With r²SCAN, we obtain for Pb3HfTi2O9 (space group Pmm2) a mean atomic volume of 13.3 Å³ per atom.

Calculations on YGa<sub>3</sub> (space group Pm-3m) (pressure: 10 GPa) with r2SCAN+SOC yield a mean atomic volume of 17.2 Å³ per atom.